| Crystal | Space group | Functional | Remark | Formation energy per atom [eV/atom] |
|---|---|---|---|---|
| In2AuSb | Amm2, orthorhombic | DFT-PBEsol | - | -0.08 |
| Na3NbO8 | I-42m, tetragonal | MACE-MPA-0 (machine-learned potential) | - | -1.48 |
| MnCu5 | Amm2 | DFT-PBEsol | not the ground state | 0.11 |
| W3C2 | Cmcm | SevenNet-0 (machine-learned potential) | - | -0.09 |
| Nb3Au | P4/nmm | DFT-HSE06 | - | -0.11 |
| Cd5ZnSe3Te3 | P3m1 | PET-MAD-S 1.6 (machine-learned potential) | - | -0.66 |
| PtCu6Tl | P-6m2 | PET-OMat-S (machine-learned potential) | - | 0.05 |
| ScCoTiSi2 | C2/m, monoclinic | DFT-PBEsol | - | -0.85 |
| HfMn2P2 | I4/mmm, tetragonal | DFT-r2SCAN | - | -0.69 |
| La2STeH2 | P-3m1, trigonal | MS1 | - | -1.55 |
| Sc5Co | C2/m | DFT-r2SCAN | - | -0.07 |
| LaLuTa2N4O2 | Fmm2, orthorhombic | mBEEF | doubtful: it includes the strain energy of another functional's geometry | -2.00 |
| PdGe4 | Ccce | DFT-PBEsol | - | -0.11 |
| TaCoNi2 | I4/mmm | DFT-r2SCAN | - | -0.20 |
| CSe2 | Pa-3 | PET-OMat-S+D3(BJ) (machine-learned potential) | - | 0.74 |
| Pb3MoO6 | C2/m, monoclinic | DFT-PBEsol | - | -1.52 |
| Ba3Tb2O5Cl2 | I4/mmm, tetragonal | DFT-r2SCAN | doubtful: it includes the strain energy of another functional's geometry | -3.32 |
| TaW3S4Se4 | Imm2, orthorhombic | optB88-vdW | doubtful: it includes the strain energy of another functional's geometry | -0.80 |
| SrNi3O4 | P4/mmm, tetragonal | MS1 | doubtful: it includes the strain energy of another functional's geometry | -1.39 |
| VRe3Te8 | R-3m, rhombohedral | vdW-DF-C09 | doubtful: it includes the strain energy of another functional's geometry | 0.20 |
| Ba2In3GaO8 | P3, trigonal | DFT-r2SCAN | - | -2.06 |
| La2Pt3Ag3 | Amm2 | DFT-PBEsol | - | -0.51 |
| Ag2MnSeO6 | R3, rhombohedral | DFT-PBEsol | - | -0.84 |
| Ag4Al | R-3m, rhombohedral | DFT-PBEsol | - | -0.04 |
| In3GaPAs3 | Cm, monoclinic | DFT-r2SCAN | doubtful: it includes the strain energy of another functional's geometry | -0.39 |
| AcCuF6 | R-3m, rhombohedral | SevenNet-l3i5+D3(BJ) (machine-learned potential) | not the ground state | -2.82 |
| Zn2BeCd3Se6 | P3m1 | PET-MAD-S 1.6 (machine-learned potential) | - | -0.77 |
| Zn3PbTe4 | P-43m, cubic | DFT-r2SCAN | - | -0.40 |
| GeBi3O7 | C2221 | DFT-r2SCAN | - | -1.35 |
| URh2Si2 | Fmmm, orthorhombic | DFT-r2SCAN | - | -0.97 |
| BaPtSn | P213, cubic | PET-OMat-S (machine-learned potential) | - | -0.82 |
| Ru3Co2Al5 | P2/m, monoclinic | DFT-PBEsol | - | -0.63 |